Simulation summary

formula  space group  system  theory  calculated band gap E_g [eV]
CdZn3O2Se2  C2  -  r2SCAN+D3(BJ)-ATM  0.84
HfZnMgO4  Imma  -  r2SCAN+rVV10  3.87
Al2Ru3Ta  Cmmm  -  HSEsol  0.00
A15 PtCr3  Pm-3n  pressurized to 6 GPa  r2SCAN+SOC  0.00